Compound	Symmetry	Functional	Lattice constant a [Å]	Lattice constant c [Å]	Density [g/cm³]	Mean distance to the nearest neighbour [Å]	Shortest distance from I to its first shell of neighbours [Å]	Longest distance from I to its first shell of neighbours [Å]
BrCl$_2$IMn$_2$	R3m	r2SCAN+rVV10	3.849	36.80	4.089	2.639	2.850	2.850